ordered W₀.₅Mo₀.₅Se₂, freestanding sheet, uniaxial ΔL/L_0 = +0.75% along the in-plane direction orthogonal to a shortest lattice vector | DFT (PBEsol) | in-plane transverse strain -0.140 %